1. ordered RbNaSe0.5S0.5 (space group P4mm, tetragonal): r2SCAN + spin-orbit coupling SOC-induced valence-band spin splitting 0.00 meV, conduction-band spin splitting Δc 0.00 meV
2. Mg3(OH)2F4 (space group Pnnm, orthorhombic): r2SCAN + spin-orbit coupling SOC-induced valence-band spin splitting 0.00 meV, coefficient α of the SOC-induced valence-band spin splitting 0.00 eV Å, conduction-band spin splitting Δc 0.00 meV, spin-splitting coefficient αCB 0.00 eV Å
3. AlAsS3 (space group C2/m, monoclinic): r2SCAN + spin-orbit coupling SOC-induced valence-band spin splitting 0.00 meV, coefficient α of the SOC-induced valence-band spin splitting 0.00 eV Å, conduction-band spin splitting Δc 0.00 meV, spin-splitting coefficient αCB 0.00 eV Å
4. Nb2AsS10 (space group P21212): r2SCAN + spin-orbit coupling SOC-induced valence-band spin splitting 1 meV, conduction-band spin splitting Δc 0.00 meV
5. Bi2In4S9 (space group P-3c1, trigonal): r2SCAN + spin-orbit coupling SOC-induced valence-band spin splitting 0.00 meV, coefficient α of the SOC-induced valence-band spin splitting 0.00 eV Å, conduction-band spin splitting Δc 0.00 meV, spin-splitting coefficient αCB 0.00 eV Å
6. CsTlHfF6 (space group P312, trigonal): r2SCAN + spin-orbit coupling SOC-induced valence-band spin splitting 8 meV, conduction-band spin splitting Δc 18 meV, spin-splitting coefficient αCB 0.12 eV Å
7. PbAtF (space group P4/nmm, tetragonal): r2SCAN + spin-orbit coupling SOC-induced valence-band spin splitting 0.00 meV, coefficient α of the SOC-induced valence-band spin splitting 0.00 eV Å, conduction-band spin splitting Δc 0.00 meV, spin-splitting coefficient αCB 0.00 eV Å
8. LaAgTeS (space group R-3m, rhombohedral): r2SCAN + spin-orbit coupling SOC-induced valence-band spin splitting 0.00 meV, coefficient α of the SOC-induced valence-band spin splitting 0.00 eV Å, conduction-band spin splitting Δc 0.00 meV, spin-splitting coefficient αCB 0.00 eV Å
9. Na2PSe2S (space group C2/m): r2SCAN + spin-orbit coupling SOC-induced valence-band spin splitting 0.00 meV, coefficient α of the SOC-induced valence-band spin splitting 0.00 eV Å, conduction-band spin splitting Δc 0.00 meV, spin-splitting coefficient αCB 0.00 eV Å
10. CdTaSbO6 (space group P-31c, trigonal): r2SCAN + spin-orbit coupling SOC-induced valence-band spin splitting 0.00 meV, coefficient α of the SOC-induced valence-band spin splitting 0.00 eV Å, conduction-band spin splitting Δc 0.00 meV, spin-splitting coefficient αCB 0.00 eV Å
11. Rb2YGaSi4O12 (space group C2/c, monoclinic): r2SCAN + spin-orbit coupling SOC-induced valence-band spin splitting 0.00 meV, coefficient α of the SOC-induced valence-band spin splitting 0.00 eV Å, conduction-band spin splitting Δc 0.00 meV, spin-splitting coefficient αCB 0.00 eV Å
12. LiAlP2S6 (space group C2/c, monoclinic): r2SCAN + spin-orbit coupling SOC-induced valence-band spin splitting 0.00 meV, coefficient α of the SOC-induced valence-band spin splitting 0.00 eV Å, conduction-band spin splitting Δc 0.00 meV, spin-splitting coefficient αCB 0.00 eV Å
13. Si2C3H6Cl4 (space group P-1, triclinic): r2SCAN + spin-orbit coupling SOC-induced valence-band spin splitting 0.00 meV, coefficient α of the SOC-induced valence-band spin splitting 0.00 eV Å, conduction-band spin splitting Δc 0.00 meV, spin-splitting coefficient αCB 0.00 eV Å
14. Y7CoCl12 (space group R-3, rhombohedral): r2SCAN + spin-orbit coupling SOC-induced valence-band spin splitting 0.00 meV, coefficient α of the SOC-induced valence-band spin splitting 0.00 eV Å, conduction-band spin splitting Δc 0.00 meV, spin-splitting coefficient αCB 0.00 eV Å
15. KNa4SbO5 (space group C2/m, monoclinic): r2SCAN + spin-orbit coupling SOC-induced valence-band spin splitting 0.00 meV, coefficient α of the SOC-induced valence-band spin splitting 0.00 eV Å, conduction-band spin splitting Δc 0.00 meV, spin-splitting coefficient αCB 0.00 eV Å
16. Cs2Rb2BeSb2 (space group R-3m, rhombohedral): r2SCAN + spin-orbit coupling SOC-induced valence-band spin splitting 0.00 meV, coefficient α of the SOC-induced valence-band spin splitting 0.00 eV Å, conduction-band spin splitting Δc 0.00 meV, spin-splitting coefficient αCB 0.00 eV Å
17. C4H12N18O4Zn (space group P21/c, monoclinic): r2SCAN + spin-orbit coupling SOC-induced valence-band spin splitting 0.00 meV, coefficient α of the SOC-induced valence-band spin splitting 0.00 eV Å, conduction-band spin splitting Δc 0.00 meV, spin-splitting coefficient αCB 0.00 eV Å
18. LiTaO2 (space group P63/mmc, hexagonal): r2SCAN + spin-orbit coupling SOC-induced valence-band spin splitting 0.00 meV, coefficient α of the SOC-induced valence-band spin splitting 0.00 eV Å, conduction-band spin splitting Δc 0.00 meV, spin-splitting coefficient αCB 0.00 eV Å
19. Hf2(PO4)2(SeO4) (space group Cc): r2SCAN + spin-orbit coupling SOC-induced valence-band spin splitting 0.00 meV, conduction-band spin splitting Δc 0.00 meV, spin-splitting coefficient αCB 0.06 eV Å
20. LaY(AsO4)2 (space group I-4, tetragonal): r2SCAN + spin-orbit coupling SOC-induced valence-band spin splitting 0.00 meV, conduction-band spin splitting Δc 0.00 meV
21. Na2PdSe2 (space group Cmc21): r2SCAN + spin-orbit coupling SOC-induced valence-band spin splitting 4 meV, coefficient α of the SOC-induced valence-band spin splitting 0.09 eV Å, conduction-band spin splitting Δc 1 meV
22. NaBiTeS (space group R3m): r2SCAN + spin-orbit coupling SOC-induced valence-band spin splitting 0.00 meV, conduction-band spin splitting Δc 0.00 meV, spin-splitting coefficient αCB 0.17 eV Å
23. Cs3KAu2O (space group Immm): r2SCAN + spin-orbit coupling SOC-induced valence-band spin splitting 0.00 meV, coefficient α of the SOC-induced valence-band spin splitting 0.00 eV Å, conduction-band spin splitting Δc 0.00 meV, spin-splitting coefficient αCB 0.00 eV Å
24. La2OS2 (space group Ibam, orthorhombic): r2SCAN + spin-orbit coupling SOC-induced valence-band spin splitting 0.00 meV, coefficient α of the SOC-induced valence-band spin splitting 0.00 eV Å, conduction-band spin splitting Δc 0.00 meV, spin-splitting coefficient αCB 0.00 eV Å